- (100) SrIr3B surface (Pm-3m, #221): r2SCAN+rVV10 work function 2.73 eV
- (130) RaNiSi surface (C2/m, #12), NSP calculation: r2SCAN work function 3.10 eV